DFT results

When interstitial Si in alpha-quartz silica (P3₂21) (charge +2, C1 symmetry, local vibrational mode: the 2nd highest of 3 found about its light atoms, mostly of atoms other than the defect's Si, in a phonon gap) is calculated with r²SCAN (remark: its lab check passed, but had no case like this; further local modes may be missing), the change in harmonic wavenumber when the defect's silicon-28 atom is replaced by silicon-30 is -2.1 1/cm.